DFT results

At the PW6B95-D3(BJ)//ωB97X-D3(BJ) level, the product complex of the gas-phase ligand exchange RuOF4 + AlH(CH3)2 → RuH(O)F3 + Al(CH3)2F (singlet) (remark: not checked against measurements) shows an enthalpy minus the summed enthalpies of the isolated reactants, all at 298 K of -343.4 kJ/mol.
According to r²SCAN, an erbium-for-magnesium substitution (Er<sub>Mg</sub>) in normal spinel Al<sub>2</sub>MgO<sub>4</sub> has a Bader charge of the Er atom in charge state +1 of 2.15 e.